Computed values

GGA-PBEsol gives Au4N3Cl3 (C2, No. 5) (remark: doubtful) an energy of formation of 0.65 eV/atom.
DFT-LDA gives ZrHf2Nb2N5 (Imm2) (remark: doubtful: it includes the strain energy of another functional's geometry) an energy of formation of -2.08 eV/atom.